Q: What does DFT-r2SCAN give for C1 Zr1 in Fm-3m, cubic (under uniaxial tension along [100], all other stress components relaxed)?
A: The initial modulus of elasticity is 429 GPa.

Task: estimate the DFT-r2SCAN result for Ba1 F2 in Fm-3m, cubic (fluorite lattice, pulled along [100], free to deform laterally and in shear).
Answer: initial modulus of elasticity 65 GPa

Q: What does DFT-r2SCAN give for N1 Sc1 in Fm-3m, cubic (under uniaxial tension along [100], all other stress components relaxed)?
A: The initial modulus of elasticity is 369 GPa.

Q: What does DFT-r2SCAN give for O3 Y2 in Ia-3, cubic (bixbyite, tensile strain along [100] with the remaining stresses zero)?
A: The initial modulus of elasticity is 148 GPa.